Simulation summary

RPBE ΔSCF on r2SCAN+rVV10 geometries run on adsorbate-free (111) surface of CoSi₂ with Si/Co/Si as its top three atomic layers, surface Co atom (bonded to 7 Si, and to C of the adsorbate; 0.5 Å below the adsorbate-free surface's top heavy atom) beside reacted CF2 (split into CF (on Co and Si) and F (on Si)), coverage 0.91 per nm² (remark: its lab check passed, but had no case like this; other products may be lower) finished: cobalt 2p3/2 core-electron binding energy shift (ΔCEBE) from the same level in the substrate = -0.23 eV
RPBE ΔSCF on r2SCAN+rVV10 geometries run on bare Co(0001), surface Co atom (bonded to 9 Co, and to Si of the adsorbate; 0.1 Å below the adsorbate-free surface's top heavy atom) beside reacted Si(nPr)Cl3 (split into C3H7ClSi (on Co) and 2 × Cl (on Co)), coverage 1.19 per nm² (remark: its lab check passed, but had no case like this; other products may be lower; about the mean of a spin-split line) finished: cobalt 2p3/2 core-electron binding energy shift (ΔCEBE) from the same level in the substrate = 0.04 eV